DFT results

PBEsol gives Pd_3 on TiN(111) whose next N layer is fully replaced by NH (lowest-energy structure found, unreacted with the surface) (remark: the same calculation in r2SCAN+rVV10 missed its lab check; an idealized termination) an energy released per atom when isolated adatoms aggregate into the cluster (positive if exothermic) of 0.60 eV, an energy cost of splitting off one atom as an isolated adatom of 1.20 eV, a ΔE per atom relative to bulk metal of 2.27 eV and a per-atom atomization energy of the supported cluster, to free atoms and the bare surface of 2.18 eV.

r2SCAN+rVV10 predicts that a supported Ag_3 cluster on bare TaC(100) (lowest-energy structure found, unreacted with the surface) (remark: this method missed its lab check) has an energy released per atom when isolated adatoms aggregate into the cluster (positive if exothermic) of 0.44 eV, an energy cost of splitting off one atom as an isolated adatom of 0.79 eV, a ΔE per atom relative to bulk metal of 0.91 eV and a per-atom atomization energy of the supported cluster, to free atoms and the bare surface of 2.26 eV.

PBEsol predicts that a 2-atom Ir cluster on bare hexagonal La2O3(0001) (putative global minimum, including any reaction with the surface) (remark: the same calculation in r2SCAN+rVV10 missed its lab check; may include a change of the surface itself; it reacts with the surface, and a lower structure may well be missing) has an energy released per atom when isolated adatoms aggregate into the cluster (positive if exothermic) of 1.15 eV, a ΔE per atom relative to bulk metal of 3.38 eV and a per-atom atomization energy of the supported cluster, to free atoms and the bare surface of 5.00 eV.

RPBE predicts that a 2-atom Rh cluster on Ru(0001) (lowest form found, unreacted with the surface) (remark: the same calculation in r2SCAN+rVV10 missed its lab check) has an energy released per atom when isolated adatoms aggregate into the cluster (positive if exothermic) of 0.11 eV, an energy cost of splitting off one atom as an isolated adatom of 0.23 eV, a ΔE per atom relative to bulk metal of 0.50 eV and a per-atom atomization energy of the supported cluster, to free atoms and the bare surface of 4.49 eV.

RPBE gives W(110)-supported Sb4 cluster (lowest-energy structure found, unreacted with the surface) (remark: the same calculation in r2SCAN+rVV10 missed its lab check; a much lower form may have been missed; a larger cell may hold a lower, longer shape) an energy released per atom when isolated adatoms aggregate into the cluster (positive if exothermic) of -0.19 eV, an energy cost of splitting off one atom as an isolated adatom of -0.27 eV, a per-atom atomization energy of the supported cluster, to free atoms and the bare surface of 3.98 eV and a ΔE of fission into supported clusters of size 2 and 2 of -0.32 eV.

r2SCAN+rVV10 gives 2-atom Ti cluster on CH<sub>3</sub>-covered Si(111) with full coverage of one CH<sub>3</sub> on each top-layer Si atom (lowest-energy structure found, unreacted with the surface) (remark: this method missed its lab check; an atom lies within the surface; may include a change of the surface itself; rests on an intact structure that is metastable against reacting with the surface; the flat form isn't level) an energy released per atom when isolated adatoms aggregate into the cluster (positive if exothermic) of -0.48 eV and an energy cost of splitting off one atom as an isolated adatom of -0.95 eV.

rev-vdW-DF2 predicts that the Ir_n cluster (n = 5) on silylated α-cristobalite SiO<sub>2</sub>(101) (OSiMe3 coverage 2.4 nm⁻², OH coverage 2.4 nm⁻²) (lowest-energy structure found, unreacted with the surface) (remark: the same calculation in r2SCAN+rVV10 missed its lab check; may include a change of the surface itself; an atom lies within the surface; rests on an intact structure that is metastable against reacting with the surface; a cluster reacted with the surface in this method; the flat form isn't level) has an energy released per atom when isolated adatoms aggregate into the cluster (positive if exothermic) of 2.33 eV, an energy cost of splitting off one atom as an isolated adatom of 3.02 eV, a ΔE per atom relative to bulk metal of 3.41 eV, a per-atom atomization energy of the supported cluster, to free atoms and the bare surface of 4.30 eV and a ΔE of fission into supported clusters of size 3 and 2 of 3.97 eV.

r2SCAN+rVV10 gives Rh(111)-supported Cu6 cluster (lowest-energy structure found, unreacted with the surface) (remark: this method missed its lab check; the slab's magnetism may be an artefact) an energy released per atom when isolated adatoms aggregate into the cluster (positive if exothermic) of 0.43 eV, an energy cost of splitting off one atom as an isolated adatom of 0.63 eV, a ΔE per atom relative to bulk metal of 0.26 eV, a per-atom atomization energy of the supported cluster, to free atoms and the bare surface of 3.88 eV, a ΔE of fission into supported clusters of size 4 and 2 of 0.97 eV and a ΔE of fission into supported clusters of size 3 and 3 of 0.89 eV.

PBEsol gives Cu(100)-supported Mo4 cluster (lowest-energy structure found, unreacted with the surface) (remark: the same calculation in r2SCAN+rVV10 missed its lab check) an energy released per atom when isolated adatoms aggregate into the cluster (positive if exothermic) of 2.22 eV, an energy cost of splitting off one atom as an isolated adatom of 3.23 eV, a ΔE per atom relative to bulk metal of 1.74 eV, a per-atom atomization energy of the supported cluster, to free atoms and the bare surface of 5.38 eV and a ΔE of fission into supported clusters of size 2 and 2 of 2.15 eV.

HSE06+D3(BJ)//r2SCAN+rVV10 gives a 6-atom Al cluster on bare α-Al2O3(0001) (lowest form found, unreacted with the surface) (remark: the same calculation in r2SCAN+rVV10 missed its lab check) an energy released per atom when isolated adatoms aggregate into the cluster (positive if exothermic) of 0.59 eV, a per-atom atomization energy of the supported cluster, to free atoms and the bare surface of 3.31 eV and a ΔE of fission into supported clusters of size 4 and 2 of 1.52 eV.

r2SCAN+rVV10 gives a 4-atom Ni cluster on bare θ-TaN(0001), ending in Ta (lowest form found, unreacted with the surface) (remark: this method missed its lab check; the program warned about an electronic state; the slab's magnetism may be an artefact) an energy released per atom when isolated adatoms aggregate into the cluster (positive if exothermic) of 0.06 eV, an energy cost of splitting off one atom as an isolated adatom of 0.08 eV, a ΔE per atom relative to bulk metal of -0.17 eV, a per-atom atomization energy of the supported cluster, to free atoms and the bare surface of 5.02 eV and a ΔE of fission into supported clusters of size 2 and 2 of 0.20 eV.

PBEsol gives a supported Ir_5 cluster on bare TiC(100) (lowest-energy structure found, unreacted with the surface) (remark: the same calculation in r2SCAN+rVV10 missed its lab check; a larger cell may hold a lower, longer shape; rests on an intact structure that is metastable against reacting with the surface) an energy released per atom when isolated adatoms aggregate into the cluster (positive if exothermic) of 1.02 eV, an energy cost of splitting off one atom as an isolated adatom of 1.38 eV, a ΔE per atom relative to bulk metal of 1.40 eV, a per-atom atomization energy of the supported cluster, to free atoms and the bare surface of 6.97 eV and a ΔE of fission into supported clusters of size 3 and 2 of 1.57 eV.